Calculated properties

1. PdNi2 in P63/mmc, at 5 GPa: PBEsol cell volume per atom 11.9 Å^3/atom
2. Hf6CoBi2 in P-62m, no. 189: LDA (VWN) electronic DOS in a window of about ±0.2 eV centered on the Fermi energy 0.669 states/eV per atom